First-principles data

| crystal | space group | case | method | remark | result |
|---|---|---|---|---|---|
| tetragonal BMg6NZn2 | P4/mmm | neutral B on the Zn site, 40-atom cell | DFT-PBE | - | electronic density of states near the Fermi level (within about 0.4 eV) 0.337 states/eV per atom |
| W3MoB8 | P3m1 | Zr substituting for W (site 2 of 3), 16.7% Zr | DFT-PBEsol | doubtful: the average over energy may be far from the value at the Fermi level itself, and can even change the other way | electronic density of states near the Fermi level (within about 0.4 eV) 0.263 states/eV per atom |
| Mo₃NbS₃Se₅ | Pm | - | DFT (LDA) | doubtful | electronic density of states near the Fermi level (within about 0.4 eV) 0.263 states/eV per atom |
| ClFeO₃Sr₂ | P4/nmm | - | DFT-PBE | doubtful | electronic density of states near the Fermi level (within about 0.4 eV) 0.238 states/eV per atom; spin polarization near the Fermi level -59.06 % |